Simulation summary

According to HSE06 on r²SCAN+rVV10 geometries, silicon- and cerium-codoped HfO₂, space group Pbcn (No. 60), cation-site fractions 6.25% Si and 6.25% Ce (zero pressure, one Hf₂₈Si₂Ce₂O₆₄ SQS) (remark: not checked against measurements) has a highest occupied state relative to that of the ferroelectric Pca2_1 phase (anion alignment) of -0.07 eV and a conduction band minimum relative to that of the polar Pca21 phase (aligned at the anions) of -0.36 eV.

At the HSE06 on r²SCAN+rVV10 geometries level, Hf₀.₅Zr₀.₅O₂ in the antipolar Pbca structure, dual-substituted on the cation sublattice with 3.12% Mg and 3.12% W (zero pressure, one Hf₁₅Zr₁₅MgWO₆₄ SQS) (remark: not checked against measurements) shows a highest occupied state relative to that of the ferroelectric Pca2_1 phase (anion alignment) of -0.13 eV and a conduction band minimum relative to that of the polar Pca21 phase (aligned at the anions) of -0.06 eV.

According to HSE06 on r²SCAN+rVV10 geometries, P42/nmc-phase HfO₂ containing La on 12.5% of cation sites and compensating vacancies on 3.12% of O sites, with the dopants grouped on neighbouring sites (supercell of Hf₂₈La₄O₆₂, σ_ij = 0 for all components) (remark: not checked against measurements; the polar phase is strongly distorted; the tetragonal cell is distorted, and is tetragonal only on average) has a highest occupied state relative to that of the ferroelectric Pca2_1 phase (anion alignment) of 0.03 eV and a conduction band minimum relative to that of the polar Pca21 phase (aligned at the anions) of -0.02 eV.

According to HSE06 on r²SCAN+rVV10 geometries, ZrO₂:Sr,W (6.25 and 6.25 cat%, respectively) in the monoclinic P21/c phase (zero pressure, one Zr₂₈Sr₂W₂O₆₄ SQS) (remark: not checked against measurements) has a highest occupied state relative to that of the ferroelectric Pca2_1 phase (anion alignment) of -0.02 eV and a conduction band minimum relative to that of the polar Pca21 phase (aligned at the anions) of -0.11 eV.

According to HSE06 on r²SCAN+rVV10 geometries, antipolar orthorhombic ZrO₂ (space group Pbca) in which niobium substitutes for 6.25% of the cations and nitrogen for 3.12% of the anions (zero pressure, one Zr₃₀Nb₂O₆₂N₂ SQS) (remark: not checked against measurements) has a highest occupied state relative to that of the ferroelectric Pca2_1 phase (anion alignment) of 0.18 eV and a conduction band minimum relative to that of the polar Pca21 phase (aligned at the anions) of -0.09 eV.

At the HSE06 on r²SCAN+rVV10 geometries level, vacancy-compensated Tm-doped HfO₂ in the antipolar Pbca structure, 12.5% Tm on cation sites, 3.12% V_O on O sites (zero pressure, one Hf₂₈Tm₄O₆₂ SQS) (remark: not checked against measurements; 4f levels left out) shows a highest occupied state relative to that of the ferroelectric Pca2_1 phase (anion alignment) of -0.08 eV and a conduction band minimum relative to that of the polar Pca21 phase (aligned at the anions) of -0.05 eV.